{"compound": "RbMgAlSb2", "space_group": "C2/m, No. 12", "method": "r2SCAN+rVV10", "VB1–VB2 splitting [eV]": 0.01}